Formula, Symmetry, Theory, Theoretical band-gap energy [eV], experimental value
NaCuMnTe2, P3m1, HSE, 1.86, -
CsCl-type CsH, #221, HSE, 3.62, CsH (Fm-3m): band gap 4.4 eV (at zero pressure)